DFT results

transition-state theory on r2SCAN+rVV10 run on α-cristobalite SiO2(101) with 4.9 single silanols per nm², reaction O-SiH2(NMe2)* + NH3 → O-SiH2(NH2)* + HNMe2 (co-reactant's ligand exchange; following O-H* + SiH2(NMe2)2 → O-SiH2(NMe2)* + HNMe2; the grafted Si is bonded to one O of the surface), 1.63 nm² cell (remark: this method missed its lab check on barriers; a higher saddle may lie on the way) finished: log10 of the rate constant of crossing the barrier in s⁻¹ (from the adsorbed state, 300 °C) = 4.2, log10 of the rate constant of crossing the barrier in s⁻¹ (from the adsorbed state, 400 °C) = 5.1